Simulation summary

The (001) face of potassium palladium telluride K₂Pd₃Te₄ (space group Fmmm) (slab thickness = 13.5 Å) was studied in r2SCAN+SOC, where its E_vac − E_VBM equals 3.7 eV.